DFT results

1. MgN$_4$SiW [I$\bar{4}$], gallium-for-magnesium substitution: the study of a defect in HSE06 (with r2SCAN's lattice and size correction) Ga's donor level below the conduction-band bottom, by HSE06 0.39 eV, defect's acceptor level by HSE06, above the valence-band top 3.60 eV, defect's deepest level by HSE06, from the nearer band edge 0.39 eV